Calculated properties

1. CdBeTe2 (I-42d): r2SCAN+rVV10 bulk modulus 51 GPa